crystal; symmetry; system; method; remark; electron affinity χ [eV]
SrCa4S5; #12; (100) slab, t_film = 17.5 Å; PBEsol+D3(BJ); -; 3.02
fluorite-type RaF2; -; (110) slab, t_film = 6.7 Å; DFT (PBEsol); -; 0.94
PtSSe; #12; nanosheet, N = 3 layers; r²SCAN+D3(BJ); -; 4.77
AgAlS2; Pna21; (010) surface, 7.9 Å film; HISS; -; 3.40
BaCrO4; I41/amd; (100) surface, 11.7 Å film; DFT (r2SCAN); -; 4.50
CsCrSe2; #166; (11-20) slab, t_film = 7.7 Å; r²SCAN+rVV10; -; 2.88
KCNS; -; (010) film, about 13 Å thick, with O for the outermost S; MS2; -; 1.02
Ra2TeH2; -; (101)-cut slab, ~8 Å thick, indexed on the ordered crystal's axes; hybrid DFT (HSE06); -; 0.76
Ga2TeSe; #62; nanosheet, N = 2 layers; HSE06+D3; -; 3.71
Hf2Pt2S3Se5; #8; nanosheet, N = 2 layers; HSE06+D3; doubtful; 4.71
Pb5SSe2Te2; I4mm; (100) surface, 9.3 Å film; hybrid DFT (HSE06); -; 3.56
KInTe2; #140; (100) slab, t_film = 4.3 Å; HISS+SOC; -; 3.06
SrNiO3; #186; (10-10) slab, t_film = 18.5 Å; DFT (r2SCAN); -; 2.85
Cd2Zn3S5; #5; (100) slab, t_film = 4.4 Å; DFT (r2SCAN); -; 4.65
Ga5As3Sb2; #119; (100) slab, t_film = 6.2 Å; MS-PBEl; -; 4.59
HgAsP; #160; (11-20) slab, t_film = 10.2 Å; HISS; -; 4.55